When monoclinic SnGa2MgN4 in Pc, monoclinic is calculated with r2SCANh, the volume is 12 Å³/atom.
When rhombohedral Ge3As2Se6 in R-3m, rhombohedral is calculated with HSE06, the calculated least direct gap is 0.59 eV and the calculated band gap with spin-orbit coupling is 0.52 eV.
We ran PBEsol on the (011) surface of TiAsTe in Immm and found that its work function is 4.8 eV.
We ran r2SCAN on the (1 1 1) surface of tetragonal Pt5ScGe in P4/mmm, tetragonal and found that its surface energy is 1.9 J/m2.